DFT results

compound, case, functional, remark, "E_m of the whole wall for one step, with O retained in its cation tetrahedron [mJ/m²]"
the 180° domain wall on (010) in polar orthorhombic (Pca21) HfO2, with the tetragonal pattern kept and the polar layers in register, LDA on r2SCAN+rVV10 geometries, "not checked against measurements; may be far too low, as this method favours a form midway through the step", 60.1